Calculated properties

[GGA-PBEsol] H-terminated Si(100)-(2×1) (one H per dimer atom), band of the rock of CH2 bonded to two C (mixed with the rock of CH3 bonded to C; one mode per cell) at the reacting site after the step Si-H* + Ru(EtCp)(dmpd) → Si-Ru(EtCp)* + Hdmpd (dmpd = 2,4-dimethylpentadienyl), cell covering 1.2 square nanometres (remark: not checked against measurements; the product may have lower forms): absolute IR intensity A per cell (E-field perpendicular to the surface) = 1.9 km/mol
[rev-vdW-DF2] Q³ α-cristobalite SiO2(101) surface (4.9 SiOH nm⁻²), band of the O-H stretch of OH bonded to Hf (the highest in wavenumber of 3 such; one mode per cell) at the reacting site before the step Hf-O-H* + Hf(NMe2)4 → Hf-O-Hf(NMe2)3* + HNMe2 (earlier: HfCl4 binds at O-H and loses Cl as HCl, then H2O replaces the grafted group's Cl with OH, releasing HCl (three times)), cell covering 1.6 square nanometres (remark: not checked against measurements): absolute IR intensity A per cell (E-field perpendicular to the surface) = 100 km/mol